Calculated properties

[LC-ωPBE-D3(BJ)/SMD//B3LYP-D4 with no outer waters and a literature proton hydration energy] aqueous-phase ligand substitution step [WO2Cl(OH)3]²⁻ + H⁺ + Cl⁻ ⇄ [WO2Cl2(OH)2]²⁻ + H2O (remark: not checked against measurements, and ωB97M-V/SMD's mean absolute error on binding constants is 8.1 log units): log10(Keq) at T = 25 °C = 12.3
[optB88-vdW//r²SCAN+rVV10] bare TiN(100), bis(ethylcyclopentadienyl)ruthenium adsorbed on a full inhibitor layer of benzotriazole (bound by benzotriazole → C6H4N3* + ½ H2; 5.0 per nm²), less one molecule per cell,, 1.78 nm² cell (remark: not checked against measurements): molecular adsorption energy (negative if bound) = -0.82 eV
[optB88-vdW//rev-vdW-DF2] CHCHC adsorbed on Rh(211) (remark: the same calculation in rev-vdW-DF2 missed its lab check): formation energy relative to CH4(g) and H2(g) = 2.50 eV
[LAK on r²SCAN geometries] amorphous InGaZnO4 of low density (5.53 g/cm³), O atom (bonded to 3 In; to 4 In without the defect; 2.38 Å from the defect) at an O vacancy (charge 0; the missing O was bonded to 3 In and 1 Ga; nearest metals In at 1.7 Å, Ga at 1.8 Å, In at 2.4 Å, In at 2.6 Å and Zn at 3.3 Å) (remark: such values missed their lab check; a learned potential made the glass): ¹⁷O quadrupole coupling constant (C_Q) = 4.36 MHz
[PBEsol] Ga-doped rutile TiO2 with 2 Ga replacing Ti and 1 O vacancy per 8 formula units, lowest-energy config. found, (110) film strained to match RuO2, s.g. P1, ideal rutile axes a ≤ b (remark: not checked against measurements; for one orientation of the dopants; undoped rutile TiO2 comes out much too soft; includes local shifts around the defects): mean Ti polar displacement along the a axis = 0.110 Å, average polar displacement of Ti along b = 0.071 Å, mean polar displacement Δ_Ti along c = 0.084 Å
[PBEsol on rescaled r²SCAN geometries] Mo3Al [Pm-3n], free-standing 0.93 nm thick (100) film, 7 atomic layers, both faces Al/Mo-terminated: density of states at the Fermi level = 0.751 states/(eV atom)
[DD-RSH-CAM] ZnTe, interstitial nickel (remark: a lower state may be missing; spin-orbit coupling matters here, and is left out; less sure for a partly filled d or f shell; this method missed its lab check): ε(2+/+) − Ev = 0.75 eV, Ec − ε(2+/+) = 2.06 eV
[ωB97M-V//ωB97X-D3(BJ)] PH2F⁺ → H⁺ + PHF in the gas phase (remark: not checked against measurements): dissociation energy at 0 K = 6.78 eV
[PBEsol + defect scattering theory] CoSi2 [Fm-3m, #225], iron-for-silicon substitution (remark: not checked against measurements): residual resistivity per atomic percent in the dilute limit = 20.6 μΩ cm per at.%
[PBEsol on HSE06 geometries] Si, substitutional nickel impurity, charge -1, spin 1/2, about Cs symmetry, nucleus: Si with 4 Si at 2.35 to 2.40 Å, 3.64 Å from the atom with the most spin, mean of 4 alike (remark: not the lowest state that a search found; the ground state is unsure; the isotropic part lacks core polarization): ²⁹Si a_iso = -16.8 MHz, b(²⁹Si) (A∥ = a + 2b) = -2.41 MHz
[DD-PBE0] substitutional fluorine impurity (F_O) in amorphous In-Ga-Zn-O of composition In:Ga:Zn = 3:1:2, averaged over sites (remark: a learned potential made the glass; not checked against measurements; the sites that gave a value needn't be typical): reaction energy for filling the oxygen vacancy with ½F2 (charge state 0 → +1, Fermi level at the CBM, negative if favorable) = -4.07 eV, reaction energy for filling the oxygen vacancy with ½F2 (charge state +2 → +1, Fermi level at the CBM, negative if favorable) = -4.65 eV
[r2SCAN] wurtzite GaN [P63mc], interstitial Mo, net spin 3 μB at charge +3 and 2 μB at charge +2: mass-weighted structural difference ΔQ = (Σ mi ΔR_i²)^½ between charge states +3 and +2 = 2.45 amu^½ Å, max. atomic displacement, +3/+2 = 0.23 Å